Ni12SiAs3 (space group P4/mmm)
functional: r2SCAN
volume: 11.0 Å³/atom

TiW5 (space group Cmmm)
functional: r2SCAN
volume: 15.8 Å³/atom

CaMnO(AsO4) (space group P2_12_12_1)
functional: r²SCAN+U
volume: 12.4 Å³/atom

K2NaMoO3F3 (space group P4_2nm)
functional: r2SCAN
volume: 14.7 Å³/atom